First-principles data

| crystal | space group | method | dip position in the reflection spectrum [nm] | dip reflectivity R_dip [%] |
|---|---|---|---|---|
| LaPdPt | Cmcm | r2SCAN | 570 | 46 |
| CoNiPt | I4mm | r2SCAN | 660 | 66 |
| tetragonal V2WCr | P4/mmm, #123 | r2SCAN | 690 | 57 |
| orthorhombic V5Cr | Cmmm, #65 | r2SCAN | 430 | 52 |
| tetragonal Sc5Rh4Sn | P4/mmm, #123 | r2SCAN | 390 | 37 |
| orthorhombic Ta5W | Cmmm, #65 | r2SCAN | 580 | 43 |
| orthorhombic Ba3Pd2In3 | Cmcm, #63 | r2SCAN | 400 | 42 |
| tetragonal Ca2HfPt4Si3 | P-4m2, #115 | r2SCAN | 520 | 39 |
| cubic SmPt4In | F-43m, #216 | r2SCAN | 690 | 53 |
| orthorhombic ScZrGa2 | Amm2, #38 | r2SCAN | 490 | 36 |
| YCoIrB2 | I-4m2 | r2SCAN | 410 | 37 |
| orthorhombic GdPt | Pnma, #62 | r2SCAN | 680 | 42 |
| tetragonal ThCoBN | P4/nmm, #129 | r2SCAN | 490 | 36 |
| hR24-tungsten triboride | R-3m, #166 | r2SCAN | 730 | 39 |
| CsCl-type HfRu | - | r2SCAN | 430 | 45 |
| orthorhombic HfBi | Pmmn, #59 | r2SCAN+rVV10 | 390 | 44 |